Simulation summary

Task: estimate the PBE+D3(BJ) result for a two-dimensional (2D) nanosheet of HfTe₂ (space group P-3m1) (1 layer).
Answer: density of electronic states g(E) within roughly 0.2 eV on either side of the Fermi level 0.290 states/eV per atom